ordered Ba0.5Sr0.5Al [Cmcm, #63] was studied in LDA, where its density of states within about 0.2 eV of the Fermi energy equals 0.580 states/eV per atom.
Within PBEsol, the (110) surface of Hf3SiN [Cmcm] (6.4 Å film) is found to have a density of states within about 0.2 eV of the Fermi energy of 0.882 states/eV per atom.
Within r²SCAN+SOC, lanthanum yttrium bismuth telluride (LaYBiTe) [R3m, #160] is found to have a density of states within about 0.2 eV of the Fermi energy of 0.444 states/eV per atom and an avg. Fermi velocity vF of 6.023 10⁵ m/s.
Within SCAN+rVV10, a sheet of MoVS4 [Cm] (2 layers) is found to have a density of states within about 0.2 eV of the Fermi energy of 0.458 states/eV per atom.
the intermetallic Ru4Ir4Ni(110) surface [I4/mmm, #139] (film 11.3 angstroms in thickness) was studied in vdW-DF3-opt2, where its density of states within about 0.2 eV of the Fermi energy equals 1.200 states/eV per atom.
the intermetallic CoPtCu(100) surface [I4mm, #107] (film 6.7 angstroms in thickness) was studied in r²SCAN, where its density of states within about 0.2 eV of the Fermi energy equals 0.585 states/eV per atom, its spin polarization ratio near the Fermi energy equals -39.58 % and its maximum local spin moment equals 2.172 μ_B.
Within MS-PBEl, the (001) surface of UB12 [Fm-3m] (3.7 Å film) is found to have a density of states within about 0.2 eV of the Fermi energy of 0.647 states/eV per atom.
the PdTeI(001) surface [P42/mmc, #131] (film 5.6 angstroms in thickness) was studied in LDA, where its density of states within about 0.2 eV of the Fermi energy equals 0.685 states/eV per atom.
MgZr4Zn [P4/mmm] was studied in r²SCAN (remark: doubtful: it relaxed to a cell whose proportions differ from the given one's by over 8%), where its density of states within about 0.2 eV of the Fermi energy equals 0.898 states/eV per atom, its Hill shear modulus equals 36.89 GPa, its Hill-averaged Young's modulus equals 95.88 GPa, its c11 equals 128.1 GPa, its c12 equals 40.64 GPa and its c13 equals 71.12 GPa.
Within PBEsol, the intermetallic Ag3Cu(11-20) surface [P-6m2, #187] (film 8.4 angstroms in thickness) is found to have a density of states within about 0.2 eV of the Fermi energy of 0.286 states/eV per atom.
The (110) surface of MgPd2Ga [Fm-3m] (6.5 Å film) was studied in r²SCAN, where its density of states within about 0.2 eV of the Fermi energy equals 0.379 states/eV per atom.
intermetallic Sr2LaRh [R3m, #160] was studied in N12, where its density of states within about 0.2 eV of the Fermi energy equals 0.788 states/eV per atom and its avg. Fermi velocity vF equals 2.471 10⁵ m/s.
Within HSE06, the intermetallic YScZnIn(110) surface [F-43m, #216] (film 10.0 angstroms in thickness) is found to have a density of states within about 0.2 eV of the Fermi energy of 0.640 states/eV per atom.
A slab cut parallel to the (010) plane of intermetallic InBi (film thickness ~8 Å, plane indexed on the ordered lattice) was studied in HSE06 (remark: doubtful), where its density of states within about 0.2 eV of the Fermi energy equals 0.486 states/eV per atom.
Within r²SCAN, the (100) surface of cobalt aluminum germanide (CoAlGe) [P4/nmm, #129] (film 5.8 angstroms in thickness) is found to have a density of states within about 0.2 eV of the Fermi energy of 0.551 states/eV per atom, a spin polarization ratio near the Fermi energy of -32.24 % and a maximum local spin moment of 0.687 μ_B.
scandium niobium germanide (ScNbGe) [I4/mmm, #139] was studied in TASK, where its density of states within about 0.2 eV of the Fermi energy equals 0.865 states/eV per atom.
Within r²SCAN, intermetallic IrNi3 [P4/mmm, #123] is found to have a density of states within about 0.2 eV of the Fermi energy of 1.239 states/eV per atom, an avg. Fermi velocity vF of 2.929 10⁵ m/s, a spin polarization ratio near the Fermi energy of -46.05 % and a maximum local spin moment of 0.814 μ_B.
Within PBEsol, a slab cut parallel to the (101) plane of intermetallic Pt4Au (slab thickness ca. 10 Å, Miller indices {531} in the underlying cubic lattice, Cu substitution at the outermost Pt positions) is found to have a density of states within about 0.2 eV of the Fermi energy of 1.202 states/eV per atom.
Within PBEsol, the intermetallic TiAu4(100) surface [I4/m, #87] (film 9.7 angstroms in thickness) is found to have a density of states within about 0.2 eV of the Fermi energy of 0.624 states/eV per atom.
Within rVV10, Ta2CrSe6 [C2/m] is found to have a density of states within about 0.2 eV of the Fermi energy of 0.359 states/eV per atom, a spin polarization ratio near the Fermi energy of -40.45 %, a Hill shear modulus of 17.77 GPa, a Hill-averaged Young's modulus of 45.75 GPa, a maximum local spin moment of 2.536 μ_B and a polycrystalline Poisson's ratio ν (Hill average) of 0.288.
Within r²SCAN, the (100) surface of TaVSi [P4/nmm] (12.3 Å film) is found to have a density of states within about 0.2 eV of the Fermi energy of 0.676 states/eV per atom.
The (010) surface of Y2ZnSn [P21/m] (4.2 Å film) was studied in r²SCAN+D3(BJ)-ATM, where its density of states within about 0.2 eV of the Fermi energy equals 1.378 states/eV per atom.
Within r²SCAN, the (100) surface of cesium copper cobalt sulfide (CsCuCoS2) [I-4m2, #119] (film 5.7 angstroms in thickness) is found to have a density of states within about 0.2 eV of the Fermi energy of 0.364 states/eV per atom and a maximum local spin moment of 2.277 μ_B.
Within r²SCAN+SOC, the intermetallic Ag8Sn3(100) surface [C2/m, #12] (film 4.5 angstroms in thickness) is found to have a density of states within about 0.2 eV of the Fermi energy of 0.392 states/eV per atom.